First-principles data

1. inverse spinel zinc orthostannate (space group P4_122, No. 91), nitrogen interstitial defect, in the growth that favours it most, with chemical potentials relative to the elements of -1.03 eV for N: r²SCAN with HSE06 band edges (remark: a lower state may be missing; an unsure finite-size correction; not checked against measurements) defect formation energy at the valence band maximum (q = +3) 0.94 eV
2. PtAl2 (platinum dialuminide) (space group Fm-3m, No. 225), vacancy-assisted rhenium migration, on Al's site, paired with a vacancy of Al: RPBE on r²SCAN geometries (remark: the same calculation in r2SCAN missed its lab check; a structure wasn't relaxed in its final electronic state) activation energy for diffusion with a frozen-in vacancy concentration 1.61 eV
3. bare RuAl(110), C atom (bonded to H and 2 C, and to 2 Ru of the surface) of intact adsorbed CoCp2, coverage 1.00 per nm²: RPBE ΔSCF on r²SCAN+rVV10 geometries (remark: not checked against measurements; partly dissociated, with a bond stretched by over 18%; may be in another magnetic state; at best metastable, as a reacted form is lower) XPS chemical shift of C 1s vs. C bonded to 4 H in CH4(g) (adsorbate-free surface work function added) -1.48 eV
4. gaseous InMe3(NHMe2), name: (dimethylamine)trimethylindium: CCSD(T)//ωB97X-D3(BJ) (remark: not checked against measurements; the ion is at best metastable) anion VDE (anion is a weakly bound complex of fragments) 1.14 eV
5. hydroxylated wurtzite ZnO(10-10), with 3.0 terminal OH, 3.0 bridging OH and 3.0 H2O per nm², surface Zn atom (bonded to 4 O, and to 2 O of the adsorbate; 1.2 Å below the adsorbate-free surface's top heavy atom) beside reacted acetylacetone (enol) (split into C5H7O2 (on Zn) and H (on O)), coverage 0.75 per nm²: r²SCAN ΔSCF on r²SCAN+rVV10 geometries (remark: other products may be lower) XPS chemical shift of Zn 2p3/2 from the substrate component 0.10 eV, Zn 2p3/2 CLS in the initial-state approximation, relative to the substrate peak -0.45 eV, final-state contribution to the Zn 2p3/2 core-level shift relative to the substrate peak 0.55 eV
6. hydroxylated monoclinic ZrO2(-111), with 4.5 bridging OH per nm², Cl atom (bonded to B, and to Zr of the surface; one of 2 alike) of intact adsorbed BCl3, coverage 0.75 per nm²: HSE06 ΔSCF on r²SCAN+rVV10 geometries (remark: its lab check passed, but had no case like this; a bond of the surface opens) Cl 2p3/2 BE (vs. E_vac of the adsorbate-free surface, one-point calibration to experiment) 204.51 eV
7. C (carbon) (space group Fd-3m, No. 227), substitutional sulfur, charge -1, spin 1/2, about C2v symmetry, nucleus: C with 4 C at 1.52 to 1.55 Å, 2.54 Å from the atom with the most spin, mean of 2 alike: r²SCAN on HSE06 geometries (remark: probably depends on the cell's size; in a test radical the isotropic part was over 25% off the all-electron value) ¹³C Fermi contact term a 25.8 MHz, b(¹³C) (where A∥ = a + 2b) 0.64 MHz
8. TiN(111), with a full layer of NH in the places of the next N, reaction N-H* + AlMe3 → N-AlMe2* + CH4 (first ligand exchange), 0.93 nm² cell: transition-state theory on r²SCAN+rVV10 (remark: this method missed its lab check on barriers) base-10 logarithm of the rate constant (s⁻¹) at 300 °C, with the adsorbed state as the initial state 7.3, base-10 logarithm of the rate constant (s⁻¹) at 400 °C, with the adsorbed state as the initial state 8.0
9. free-standing 2H-WS2 monolayer with As at the W site: r²SCAN+rVV10+SOC (remark: such values missed their lab check) donor level (+/0) above E_v -0.12 eV, donor ionization energy (+/0) 1.83 eV, Fermi-level position of the +1/0 charge-state transition, with the vacuum level as zero -5.84 eV, acceptor ionization energy (0/−) 0.86 eV, acceptor level (0/−) below E_c 0.85 eV, Fermi-level position of the 0/-1 charge-state transition, with the vacuum level as zero -4.86 eV
10. 2H-WS2:Sb (P63/mmc, [Sb] = 7.7×10²⁰ cm⁻³, 2.08% of S sites), bulk layered crystal, periodic array of neutral dopants, at the undoped r2SCAN+rVV10 lattice, no spin-orbit coupling: LAK on r²SCAN+rVV10 geometries (remark: the same calculation in HSE06 missed its lab check) calculated carrier-induced bandgap shift at matched hole density (undoped host, uniform neutralising background) 0.003 eV, Drude effective mass of the pure host with as many valence-band holes on a homogeneous negative background 0.777 m₀, unscreened Drude plasma frequency of the pure host with equivalent jellium-compensated hole doping 1.17 eV
11. α-quartz GeO2 (space group P3121), interstitial Mo: r²SCAN with HSE06 band edges (remark: a lower state may be missing; less sure for a partly filled d or f shell; the host's gap may be too narrow) donor ionization energy (+/0) 1.24 eV
12. bare Ru(0001), band of the Ru-F stretch of F bonded to Ru and W (mixed with the skeletal bend at W bonded to five F and three Ru; one mode per cell) at the reacting site after the step WF6 → WF5* + F*, 1.0 nm² cell: rev-vdW-DF2 (remark: not checked against measurements; the product may have lower forms) IR intensity per cell with the field normal to the surface 13 km/mol
13. GaAs(110), with one OH on each top Ga and one H on each top As, reaction O-H* + ZnEt2 → O-ZnEt* + C2H6 (first ligand exchange), 1.35 nm² cell: ωB97M-V//r²SCAN+rVV10 (remark: r2SCAN+rVV10 missed its lab check on barriers) ΔE‡ (from the adsorbed state) 0.92 eV, apparent activation energy (TS relative to the separated reactants) 0.04 eV, reverse activation energy from the adsorbed products 1.67 eV, E_a,overall incl. desorption (largest energy increase from any state to a later one) 0.92 eV
14. β-Si3N4(0001), surface coverage 6.0 NH2 nm⁻² and 6.0 NH nm⁻², reaction N-H* + Ni(iPr-amd)2 → N-Ni(iPr-amd)* + HiPr-amd (first ligand exchange; iPr-amd = N,N'-diisopropylacetamidinato), 1.50 nm² cell: rev-vdW-DF2//r²SCAN+rVV10 (remark: not checked against measurements; its electronic state is in doubt) reaction energy after desorption of the gaseous product, relative to the separated reactants 0.61 eV, product desorption energy 0.74 eV
15. initially bare Si(100), with buckled dimers (p(2×2)), after adding 13.5 F per nm², one impact of a neutral 15 eV Ar atom, incident along the normal, aimed at a point 0.1 Å from the highest atom, which is F, on a line that passes 0.10 Å from F 1.0 Å above the top and 1.01 Å from Si 0.2 Å below the top, slab at 0 K, depths below the host's highest atom, negative above it: r²SCAN molecular dynamics (remark: the total energy wasn't well conserved; one trajectory, not a mean) kinetic energy of the projectile at t = 1.3 fs 15.01 eV, kinetic energy of the projectile at t = 8.9 fs 14.87 eV, kinetic energy of the projectile at t = 16.7 fs 12.99 eV, kinetic energy of the projectile at t = 23.9 fs 6.22 eV, kinetic energy of the projectile at t = 27.8 fs 2.99 eV, kinetic energy of the projectile at t = 55.4 fs 0.69 eV
16. borophosphosilicate glass (BPSG) with 3 B and 2 P atoms per 14 Si atoms (Si28B6P4O75 cell), one HF molecule, at one cell's bottleneck, in a ring of 7 Si, 1 B, 3 P and 11 O atoms, centred 2.33 Å from the nearest atom of the undisturbed glass, closest contact H to O 1.65 Å: transition-state theory on r²SCAN+rVV10 (remark: not checked against measurements; the glass is a bond-switching model; for the intact gas, which may also react with the glass; uncertain by an order of magnitude or more; a real film may be far more permeable) log10 permeability coefficient (mol m⁻¹ s⁻¹ Pa⁻¹) for that cell at 200 °C, dilute gas -13.2, log10 permeability coefficient (mol m⁻¹ s⁻¹ Pa⁻¹) for that cell at 400 °C, dilute gas -13.7, log10 permeability coefficient (mol m⁻¹ s⁻¹ Pa⁻¹) for that cell at 900 °C, dilute gas -14.0
17. w-Al0.67Sc0.33N(0001) capacitor (Mo(110) electrodes, shorted, V = 0), 8 cation planes thick, ordered alloy with zigzag chains of the rarer cation, bcc Mo strained to fit the film, abrupt single-domain model, polarized from bottom to top, with one N vacancy in the layer of cation plane 6 from the bottom, one per 83 Å², neutral cell: LDA on r²SCAN+rVV10 geometries (remark: not checked against measurements) formation energy of a vacancy with respect to N2 at 0 K, without correction 4.62 eV
18. near-interface Ga vacancy, Al2SiO5 on (0001) GaN, 0.8 Å into the GaN from interface 1, the Ga face, (0001), of GaN against Al2SiO5, at a site bonded to 3 N + 1 O: HSE06 hybrid DFT (remark: one site in one model; the defect moves or rebonds away from this site; includes a wider rearrangement of the stack; not converged with the cell's size; this method missed its lab check) +3/+1 CTL referenced to the VBM of amorphous Al2SiO5 2.14 eV, trap level (+3/+1) below E_C of a-Al2SiO5 3.57 eV
19. HfO2 (hafnium oxide), O recoil, monoclinic baddeleyite structure, axes a < b < c, β = 99°, bonded to 3 Hf, 192-atom cell at 0 K, kicked along [1 -0.98 0.34], 17° from pointing at a bonded neighbour, on a line that passes 0.6 Å from the Hf atom 2.0 Å ahead, one trajectory after a recoil of 42.8 eV: PBEsol on r²SCAN geometries (remark: not checked against measurements) stored energy E_stored of the displacement damage after structural relaxation 4.84 eV
20. amorphous phase of GeSe2, reaction Se-Se + HCl → Se-Cl + H-Se of one molecule with one Se-Se bond, at one 2.44 Å bond picked as typical, with the attacked Se bonded to 1 Ge and 1 Se, and the leaving Se to 1 Ge and 1 Se at an angle of 93° to the bond: PBE0-D3(BJ) on r²SCAN+rVV10 geometries (remark: not checked against measurements; a learned potential made the glass) energy of the unreacted molecule adjacent to the bond vs. the isolated molecule and guest-free glass -0.49 eV
21. Ge on Hf's site near the interface of monoclinic HfO2(001) on amorphous SiO2, 0.5 Å into the monoclinic HfO2 from interface 2, at a site bonded to 7 O: HISS (remark: one site in one model; the same calculation in HSE06 missed its lab check) trap energy above the monoclinic HfO2 valence band, 0/-2 transition 4.88 eV
22. the gas-phase dissociative ionization e⁻ + MnCp(CO)(PH3) → MnCp(CO) + PH3⁺ + 2 e⁻: B2GP-PLYP-D3(BJ)//ωB97X-D3(BJ) (remark: not checked against measurements; a ground state's spin is unsure; spin-contaminated) thermochemical threshold at 0 K 10.50 eV
23. an O vacancy with 2 N in place of 2 O beside it near the interface of amorphous SiO2 on amorphous InGaZnO4 (model 2), 0.5 Å into the amorphous InGaZnO4 from interface 2: HSE06 hybrid DFT (remark: one site in one model; shallow levels aren't counted; involves a charge at which two N have bonded as N2 or its anion; the defect moves or rebonds away from this site; a nearby site is lower; a lower state of another sort isn't counted; includes a wider rearrangement of the stack) stable defect charge at E_F − E_V = 0, with E_V that of a-InGaZnO4 6 e
24. amorphous Ga-Zn oxide (Ga:Zn = 1:1), O atom (bonded to 1 Ga and 3 Zn at 1.86 to 2.01 Å), defect-free, quenched sample 8: LAK on r²SCAN geometries (remark: such values missed their lab check; a learned potential made the glass; the sign means little, as η is near 1) ¹⁷O quadrupolar coupling constant C_Q 2.35 MHz
25. Ni(PF3)2_ad → Ni(PF3)_ad + PF3_ad on NiSi(010) (Ni/Si-term., b < a < c): harmonic transition-state theory on optB88-vdW//rev-vdW-DF2 (remark: the same calculation in rev-vdW-DF2 missed its lab check on barriers) log10 of the forward rate constant in s⁻¹ at 200 °C 6.5, log10 of the forward rate constant in s⁻¹ at 300 °C 7.6, log10 of the forward rate constant in s⁻¹ at 400 °C 8.3, log10 of the reverse rate coefficient in s⁻¹ per surface site at 300 °C, for unit coverages of the reacting species 2.9
26. C-type yttrium oxide, antimony at the yttrium position, charge -3, spin 1/2, on the Y site with 6 O at a mean 2.28 Å, about C2 symmetry, nucleus: O with 3 Y at 2.20 to 2.23 Å, 3.26 Å from the atom with the most spin, mean of 2 alike: HSE06 hybrid DFT (remark: this charge is never the stable one) ¹⁷O isotropic hyperfine coupling constant -12.6 MHz, ¹⁷O dipolar hyperfine coupling T (A∥ = a_iso + 2T) -3.26 MHz, eQV_zz/h at the ¹⁷O nucleus -0.77 MHz, asymmetry of the EFG tensor 0.75, spin density integrated over the atom's Voronoi cell 0.028 electrons, integrated s spin density inside the atomic PAW sphere 0.002 electrons
27. amorphous indium-gallium oxide (2:1 In:Ga), O atom (bonded to 3 In and 1 Ga; 3.39 Å from the defect) at interstitial H (charge +1; as a hydroxyl; nearest metals In at 2.4 Å, In at 2.4 Å, In at 2.7 Å, Ga at 2.7 Å and Ga at 2.9 Å): r2SCAN meta-GGA (remark: not checked against measurements; a learned potential made the glass; without the cell's charged background, about 0.2 eV higher per unit of positive charge; with the core hole its sign may differ) ΔE_B(O 1s, initial state) with respect to the pristine-film O average 0.10 eV, defect-induced initial-state shift in the O 1s binding energy of the same atom 0.07 eV
28. amorphous phase of Zn2SiO4, reaction Si-O + NH3 → Si-NH2 + H-O of one molecule with one Si-O bond, at one 1.63 Å bond picked for a low transition state, with the attacked Si bonded to 4 O, and the leaving O to 1 Si and 2 Zn at angles of 112° and 141° to the bond: rev-vdW-DF2 on r²SCAN+rVV10 geometries (remark: not checked against measurements; a learned potential made the glass; other bonds change too; the search is unsure in glasses with a metal; includes a lasting rearrangement of the glass) energy of the unreacted molecule adjacent to the bond vs. the isolated molecule and guest-free glass -0.46 eV
29. diffusion of the interstitial H along the coincidence interface of C54 TiSi2(001) with Ta-terminated WC-type TaN(0001), matched at 7:19 surface cells, rotated by 4.2°, TaN strained by -1.2% and -1.8%, with a the shortest axis and c the longest: r2SCAN meta-GGA (remark: this method missed its lab check; an idealized interface; the host has moments that may be an artifact; not relaxed in its magnetic state) energy barrier to migration along [110] 0.82 eV, migration activation energy in-plane, at right angles to [110] 0.82 eV, excess migration barrier over bulk for the easiest direction 0.43 eV, migration barrier in the easiest direction minus the bulk's, plus the segregation energy -0.26 eV
30. Ge3≡Ge• center with its central Ge replaced by P near the interface between GeO2 and Ge(001), 0.8 Å into the Ge from interface 1: HSE06 hybrid DFT (remark: one site in one model; shallow levels aren't counted) charge state stable for all Fermi levels in the Ge band gap 0.00 e
31. unsupported ML h-BN, one impact of a neutral 35 eV Ar atom, incident along the normal, on a line that passes 0.71 Å from B at the top and 0.73 Å from N at the top, slab at 0 K, at the moment of the greatest force on the projectile: r²SCAN molecular dynamics (remark: one trajectory, not a mean) force felt by the impacting particle 36.7 eV/Å, distance r from the incident particle to the nearest B atom 1.39 angstrom, depth of the impinging particle referenced to the topmost atom of the host (positive downwards) -0.99 angstrom, kinetic energy (KE) of the impinging particle 9.28 eV
32. otherwise hydrogen-terminated 4H-SiC(000-1) surface with steps one bilayer high, reaction H(g) + CH3* → CH4(g) (abstraction by a radical) at a surface Si atom at a step's edge, a neighbouring Si bears H, 2.62 nm² cell: r²SCAN+rVV10 ΔZPE‡ (transition state minus adsorbed state) 0.05 eV, zero-point vibrational contribution to the energy of the activated complex, relative to the separated reactants 0.07 eV, zero-point correction to E_ads before reaction 0.02 eV